According to PBEsol+U+D3, the (11$\bar{2}$0) face of rhombohedral Sr$_{2}$CuO$_{2}$Br (space group R$\bar{3}$m, #166) (6.0 Å film) (remark: doubtful: it includes the strain energy of another functional's geometry) has a surface energy per unit area of 0.9 J m⁻². At the MACE-MPA-0 (machine-learned potential) level, the (001) face of orthorhombic Pd$_{8}$AuSn$_{2}$ (space group Immm, #71) (17.9 Å film) shows a surface energy per unit area of 1.3 J m⁻².